Calculated properties

r2SCAN+rVV10 gives Ce-doped antipolar orthorhombic HfO2 (Pbca, 12.5% cation substitution, dopants filling neighboring cation planes one after another, planes normal to the polar-phase b axis) (Hf28Ce4O64 supercell, cell shape and volume relaxed to zero stress) a volume per cation site of 33.89 Å³. r2SCAN+rVV10 gives the polar Pca2₁ phase of ZrO2 with 6.25 cat.% Al and compensating vacancies on 1.56% of O sites (unstressed, one Zr30Al2O63 SQS, uniform polarization inversion, SA-type oxygen displacement across the cation planes, Pbcm structure on the path) a volume per cation site (at the transition state) of 32.74 Å³ and a calculated band gap (at the transition state) of 3.77 eV.